First-principles data

formula	space group	case	method	theoretical electronic band gap [eV]	measured
Pd<sub>5</sub>Tl	C2/m, No. 12	-	DFT-r2SCAN	0.00	-
SrCu<sub>15</sub>ZnGa<sub>8</sub>Al<sub>7</sub>Te<sub>32</sub>	P1, No. 1	-	HSEsol	1.49	-
K<sub>3</sub>Zn<sub>4</sub>InF<sub>12</sub>	Im-3m, No. 229	start: r²SCAN	GW (G0W0 from r2SCAN)	6.99	-
SiC	Pnnm, No. 58	-	GW (G0W0 from r2SCAN)	3.61	SiC (3C): band gap 2.3 eV (indirect; same value listed for 0 K and room temperature)
MgCoSi	Pnma	-	DFT-r2SCAN	0.00	-
CuCd2ZnS4	I-42m	-	DFT-HSE06	0.62	-
K<sub>2</sub>Ra<sub>2</sub>BaO<sub>4</sub>	R-3m, No. 166	-	DFT-HSE06	3.37	-
Li<sub>11</sub>Sr<sub>4</sub>Ca<sub>4</sub>CuP<sub>4</sub>N<sub>16</sub>	P1, No. 1	-	DFT-HSE06	3.03	-
TlLaCu<sub>6</sub>Al<sub>8</sub>O<sub>24</sub>	Pm-3, No. 200	-	DFT-HSE06	2.88	-
WO<sub>3</sub>	Pbcm, No. 57	-	DFT-HSE06	2.70	WO3 (P21/c): band gap 2.7 eV
InPa2O6	P-3m1	-	r2SCAN+rVV10	0.58	-
SiAs<sub>2</sub>O<sub>5</sub>	Cmc2<sub>1</sub>, No. 36	-	DFT-HSE06	5.63	-